Simulation summary

Pd$_{6}$Sr$_{2}$SiP (R$\bar{3}$m) | r²SCAN | states at the Fermi level per eV per atom of its element (Sr 4d) 0.29 | states at the Fermi level per eV per atom of its element (Pd 4d) 0.27 | states at the Fermi level per eV per atom of its element (Si 3p) 0.88 | states at the Fermi level per eV per atom of its element (P 3p) 0.23